Simulation summary

1. CdK$_4$P$_2$ (space group #166): r2SCAN B$_0$ 18 GPa
2. ScRu2Sb (space group Fm-3m): r²SCAN+rVV10 B$_0$ 205 GPa
3. YGdO$_2$ (space group #194): r2SCAN B$_0$ 109 GPa
4. Zr$_4$HfN$_4$ (space group #87): r2SCAN B$_0$ 223 GPa